* Ia-3 In2O3 containing 1.9×10²¹ Sn atoms/cm³ in place of 6.25% of the In atoms, periodic array of neutral dopants, site beside 6 O, at the undoped r2SCAN lattice, site symmetry -3, no spin-orbit coupling: LAK on r²SCAN geometries (remark: not checked against measurements; another form is close in energy, and other methods may prefer it) EF − E_CBM 1.662 eV
* non-crystalline Al2O3 carrying 7.2 OH per nm² of surface, C atom (in C12H33HfN4; bonded to 2 H, N and C; C-N 1.48 Å, C-C 1.52 Å) of reacted Hf(NEtMe)4 (turned into C12H33HfN4 (with H from the slab, on O)), coverage 0.45 per nm²: r²SCAN ΔSCF on r²SCAN+rVV10 geometries (remark: its lab check passed, but had no case like this; one small patch, and a learned potential made the glass; the surface is metastable, as it has a lower form; other products may be lower) EB(C 1s) (adsorbate-free surface E_vac = 0, calibrated to one experimental line) 291.28 eV
* amorphous In-Zn oxide (In:Zn = 1:3), O atom (bonded to 2 In and 2 Zn at 2.05 to 2.18 Å), defect-free, quenched sample 1: LAK on r²SCAN geometries (remark: such values missed their lab check; a learned potential made the glass) ¹⁷O quadrupole coupling C_Q (eQV_zz/h) -1.91 MHz
* diamond (C), substitutional Sc dopant (ScC), charge +1, no free-carrier scattering, 1e20 defects/cm³: r²SCAN + T-matrix and Boltzmann transport (remark: this method missed its lab check on dopants that give free carriers; rough, as its electronic state depends on the k-points) mode-averaged phonon scattering rate at 4 THz due solely to defect-induced mass disorder 0.38 ns⁻¹, mode-averaged phonon scattering rate at 6 THz due solely to defect-induced mass disorder 2.6 ns⁻¹, mode-averaged phonon scattering rate at 8 THz due solely to defect-induced mass disorder 13 ns⁻¹, mode-averaged phonon scattering rate at 12 THz due solely to defect-induced mass disorder 260 ns⁻¹, mode-averaged phonon scattering rate at 16 THz due solely to defect-induced mass disorder 110 ns⁻¹, mode-averaged phonon scattering rate at 24 THz due solely to defect-induced mass disorder 72 ns⁻¹
* AlMe2Cl adsorbed on hydroxylated wurtzite ZnO(0001), with 5.6 bridging OH per nm², coverage 0.92 per nm², intact: RPBE-D3//r²SCAN+rVV10 (remark: not checked against measurements; the slab has an unscreened polarization field; at best metastable, as a reacted form is lower in r2SCAN+rVV10; a bond of the surface opens) adsorption energy relative to half a free dimethylaluminium chloride molecule, [AlMe2Cl]2 -2.34 eV
* interstitially dissolved F in the subsurface region of IrAl(110) terminated by Al and Ir, the most weakly bound atom of an adsorbed layer of 9.8 F atoms/nm² (5 per cell), with the others left on the surface, most stable site 2.15 to 4.3 Å deep: rev-vdW-DF2 (remark: the layer reconstructs the surface, and other reconstructions may be lower; a whole plane shifted sideways, so it may depend on the slab's size; metastable, as a structure with a displaced host atom lies over 1 eV lower) vibrational wavenumber of F in the frozen host (lowest of its three modes) 237 cm-1, frequency ν of the second stiffest of the three localized F modes with the host held fixed 247 cm-1, ν_max(F) (highest of 3 modes, fixed host) 395 cm-1
* HfZrO4 [Cmmm], Bi replacing Hf (BiHf), in the growth that favours it most, with chemical potentials relative to the elements of -1.56 eV for Bi and -9.21 eV for Hf: r²SCAN with HSE06 band edges (remark: the host itself is unstable; the chemical potentials are unsure; not checked against measurements) ΔEf(q = +1) with the Fermi energy at the VBM -0.71 eV, ΔEf(q = 0) with the Fermi energy at the VBM 1.32 eV, ΔEf(q = -1) with the Fermi energy at the VBM 3.06 eV, defect formation energy E^f for a mid-gap Fermi level 0.41 eV
* GaFCl + H⁺ + 2e⁻ channel in the electron ionization of gas-phase GaHFCl: r²SCAN-D4//ωB97X-D3(BJ) (remark: not checked against measurements) reaction threshold energy from thermochemistry at 0 K 16.82 eV
* non-crystalline In–Ga–Zn oxide with [In]:[Ga]:[Zn] = 1:2:1, Ga atom (neighbours O at 1.82, 1.82, 1.87 and 1.88 Å; nearest metal Ga at 3.08 Å; 4.44 Å from the defect) at interstitial H (charge 0; as H on metal; nearest metals Zn at 1.9 Å, Ga at 2.7 Å, Ga at 3.0 Å, Ga at 3.2 Å and Zn at 3.4 Å): r²SCAN (remark: a learned potential made the glass; the structure isn't a minimum in HSE06; this method's Ga and In couplings were 30 to 70% too small in two measured radicals; the isotropic part lacks core polarization; this form is never the stable one in HSE06) A_iso(⁶⁹Ga) 20.8 MHz, principal ⁶⁹Ga hyperfine coupling constant of smallest magnitude 17.9 MHz, intermediate-magnitude principal value of the ⁶⁹Ga hyperfine tensor 18.3 MHz, largest-magnitude principal value of the ⁶⁹Ga hyperfine tensor 26.2 MHz
* Pca2_1 HfO2 (100) slab in vacuum (8 cation layers), polar axis c, with 2 × (O replaced by 2 F) on each face per 25 Å² cell: one-shot HSE06 on r²SCAN+rVV10 orbitals and geometries (remark: this method missed its lab check; the k-mesh can miss a band edge) bulk-referenced ionization potential (average of the two surfaces) 10.22 eV
* the gas-phase ligand exchange RhCl(PF3)2 + AlH3 → RhH(PF3)2 + AlH2Cl: ωB97X-D3(BJ) length of the newly formed Rh–H bond in the first product 1.63 Å, Mayer bond order of the new Rh-H bond in the first product 0.71, Hirshfeld stockholder charge on the first product's rhodium atom 0.07 e, new Al–Cl bond length in the second product 2.10 Å, MBO of the newly formed Al–Cl bond in product 2 1.18, Al Hirshfeld charge (product 2) 0.52 e
* (0001)-oriented β-Si3N4 with surface concentrations of 6.0 × 10¹⁴ NH2/cm² and 6.0 × 10¹⁴ NH/cm², Xe atom (no bond to the surface) of reacted XeF2 (split into Xe (with no bond to the surface), F (with no bond to the surface) and F (on Si)), coverage 0.67 per nm²: r²SCAN ΔSCF on r²SCAN+rVV10 geometries (remark: not checked against measurements; other products may be lower) Xe 3d5/2 core-level shift with respect to Xe bound to 2 F atoms in gaseous XeF2 -5.33 eV, initial-state component of the Xe 3d5/2 binding energy shift with respect to Xe coordinated by 2 F atoms in gaseous XeF2 -4.52 eV, Xe 3d5/2 final-state shift (screening part only) vs. Xe bonded to 2 F in XeF2(g) -0.81 eV
* AlHMe2 adsorbed on bare RuAl(110), coverage 1.00 per nm², intact: rev-vdW-DF2 (remark: the same calculation in r2SCAN+rVV10 missed its lab check; partly dissociated, with a bond stretched by over 18%; counts from the monomer, though the vapour can be largely dimers; at best metastable, as a reacted form is lower in r2SCAN+rVV10) E_slab+ads − E_slab − E_ads,free -2.60 eV
* clean (100) surface of TiN, bis(ethylcyclopentadienyl)ruthenium adsorbed on a full inhibitor layer of 3-hexyne (bound by hexyne → C6H9* + ½ H2; 2.8 per nm²), 1.78 nm² cell, gas at 10 Pa: transition-state theory on rev-vdW-DF2//r²SCAN+rVV10 (remark: not checked against measurements; its electronic state is in doubt; with estimated vibrations) log10 of the equilibrium site occupancy (fraction of sites) by the intact molecule at 250 °C, neglecting reactions -8.9
* ZnTe [F-43m], Be substituting for Zn at the (111) coherent twin boundary, a rotation twin, charge 0: r²SCAN Q_Bader(Be), site nearest the fault plane 1.56 e, shortest interatomic distance from Be at the site adjacent to the fault plane (closest site) 2.498 Å, Q_Bader(Be), far from the fault 1.56 e, nearest-neighbor distance of Be far from the fault 2.497 Å, relaxation volume at a bulk-like site far from the fault plane -12.8 Å³
* atomic F adsorbed on bare tetragonal SrTiO3(001), TiO2-ended, coverage 0.83 per nm²: rev-vdW-DF2//r²SCAN+rVV10 (remark: not checked against measurements; a self-trapped state could be lower; the gap nearly closes, so it's sensitive to the cell and method; the real surface's reconstruction is left out) E_slab+ads − E_slab − E_ads,free -3.81 eV, adsorption energy referenced to half a gas-phase F2 molecule -2.63 eV
* gas-phase protolysis MoCp(CO)2(NO) + CH3OH → Mo(CH3O)(CO)2(NO) + CpH: r²SCAN-D4//ωB97X-D3(BJ) (remark: the same calculation in ωB97M-V missed its lab check on transition metals' reaction enthalpies) ΔrH(298 K) 120.5 kJ mol⁻¹
* third transition state in the aqueous cleavage of the Si-O bond of SiF2-O in the ring SiF2O(SiH2O)2 (a cluster model of strained SiO2) by HF with H3O⁺, 3 further explicit waters, etchant at 1 mol/L, its parts already together, associative path; at this point: Si-O breaks: ωB97M-V/SMD//B3LYP-D4 Wiberg bond order between the central Si and the leaving O 0.27, IAO partial charge of the central Si 2.06 e, IAO charge q(O) of the leaving atom -0.86 e
* cleavage of free H2SO4⁺ into HOSO3 and H with the charge retained on the H fragment, parent molecule: sulfuric acid: ωB97M-V//ωB97X-D3(BJ) (remark: not checked against measurements) D(0 K) 6.75 eV
* the gas-phase ion-pair formation e⁻ + RhMe → Rh⁺ + CH3⁻ + e⁻: ωB97M-V//ωB97X-D3(BJ) (remark: not checked against measurements; a ground state's spin is unsure; an atom's spin-orbit lowering may be too small) reaction threshold energy from thermochemistry at 0 K 9.50 eV
* a-SiO2/a-InGaZnO4 stack, Zn atom (bonded to 4 O at 1.93 to 2.13 Å; 4.1 Å from the defect's centre; 3.2 Å into the amorphous InGaZnO4 from the interface) at a Ga vacancy with added H (charge 0; 2.8 Å into the amorphous InGaZnO4 from the interface) in a stack: HSE06 ΔSCF (remark: atoms' shifts narrowly missed their lab check; one small model of the interface; includes a wider rearrangement of the stack) Zn 2p chemical shift relative to the same atom in the absence of the defect 0.00 eV
* GaAs [F-43m], ordered Zn-for-Ga substitution (1 per 8 Ga sites), neutral Ga7ZnAs8 cell of symmetry F-43m, in shear on (111) along [11-2], other stresses relaxed: r²SCAN relative volume change at 42% shear strain -4.3 %, relative volume change at 45.5% shear strain -5.3 %
* amorphous-phase InGaZnO4, O atom (bonded to 2 In and 1 Ga; 3.27 Å from the defect) at an O vacancy holding one H (charge -1; as H on metal; the missing O was bonded to 2 Ga and 1 Zn; nearest metals Ga at 1.6 Å, Zn at 1.6 Å, Ga at 1.9 Å, Zn at 3.6 Å and Ga at 3.8 Å): r²SCAN (remark: such values missed their lab check; a learned potential made the glass; metals trap two of the electrons, and in HSE06 such forms are almost never as stable as charge +1; includes a lasting rearrangement of the glass) ¹⁷O quadrupole coupling C_Q (eQV_zz/h) 4.47 MHz, quadrupolar asymmetry parameter ηQ 0.30
* Nb(SH)5(g) dissociating to Nb(SH)4(g) and SH(g): B2GP-PLYP-D3(BJ)//ωB97X-D3(BJ) (remark: not checked against measurements) energy required to break the bond at T = 0 K 2.21 eV
* surface step CHCHCHCCHCHC* + O* → CCHCHCCHCHC* + OH* on the (211) face of rhodium: harmonic transition-state theory on r²SCAN+rVV10//rev-vdW-DF2 (remark: the same calculation in rev-vdW-DF2 missed its lab check on barriers; the slab's lower magnetic state isn't used) 200 °C forward rate constant per site at unit coverages, log10(k/s⁻¹) -1.9, 300 °C forward rate constant per site at unit coverages, log10(k/s⁻¹) 0.7, 400 °C forward rate constant per site at unit coverages, log10(k/s⁻¹) 2.5, lg(k_rev/s⁻¹) at 300 °C, site-normalised, unit coverages -5.5
* Si36N22C28H54 model of a-SiCN:H at 39 at% H, reaction Si-CH3 + H2O → Si-OH + CH4 of one molecule with one Si-CH3 bond, at one 1.87 Å bond picked as typical, with the attacked Si bonded to 1 H and 3 C, and the leaving C to 3 H and 1 Si at angles of 105°, 113° and 114° to the bond: PBE0-D3(BJ) on r²SCAN+rVV10 geometries (remark: the glass is a bond-switching model) theoretical E_LUMO − E_HOMO at Γ for the starting cell without the molecule 5.46 eV, theoretical cell bandgap at the Γ point with the molecule adjacent, prior to reaction 5.50 eV, theoretical Γ-point band gap of the cell at the transition state 5.40 eV, theoretical zone-centre energy gap of the cell at the product geometry 5.49 eV
* beta-Ga2O3 [C2/m], As interstitial (As_i), in the growth that favours it most, with chemical potentials relative to the elements of 0 eV for As: r²SCAN with HSE06 band edges (remark: a lower state may be missing; an unsure finite-size correction; not checked against measurements) ΔEf(q = +5) with the Fermi energy at the VBM -6.83 eV, ΔEf(q = +4) with the Fermi energy at the VBM -4.04 eV, ΔEf(q = +3) with the Fermi energy at the VBM -3.10 eV, defect formation energy E^f for a mid-gap Fermi level 3.19 eV
* gaseous SeO2(OH)⁺, singlet, cation of: hydroxodioxoselenium: ωB97X-D3(BJ) zero-point vibrational energy (ZPVE) 0.564 eV, ω_min (harmonic) 246 cm-1, largest harmonic wavenumber 3617 cm-1
* coincidence interface of Rh(111) with Ti-terminated TiN(111), matched at 16:13 surface cells, rotated by 13.9°, TiN strained by -0.4% and -0.4%: r²SCAN+rVV10 (remark: the same calculation in r2SCAN missed its lab check; an idealized interface; its electronic or magnetic state is unsure) adhesion energy 6.19 J/m²
* bare AlN (10-10) substrate, F atom (bonded to Si; one of 2 alike) of intact adsorbed SiF4, coverage 1.08 per nm²: r²SCAN ΔSCF on r²SCAN+rVV10 geometries (remark: not checked against measurements; at best metastable, as a reacted form is lower) initial-state contribution to the F 1s core-level shift relative to F bonded to Si in gas-phase SiF4 1.07 eV
* alpha-quartz SiO2 [P3221], interstitial O, net spin 0 μB at charge 0 and 1 μB at charge -1: DD-r²SCAN E(0/-) - E_VBM 5.82 eV, E_CBM - E(0/-) 4.76 eV
* C6* (chain) → CCCCC* + C* on Ir(111), chain-C6: a chain of bare carbon atoms: harmonic transition-state theory on r²SCAN+rVV10//rev-vdW-DF2 (remark: the same calculation in rev-vdW-DF2 missed its lab check on barriers) log10 kf(200 °C) in s⁻¹ -1.5, log10 kf(300 °C) in s⁻¹ 1.1, log10 kf(400 °C) in s⁻¹ 2.9, lg(k_rev/s⁻¹) at 300 °C, site-normalised, unit coverages -0.8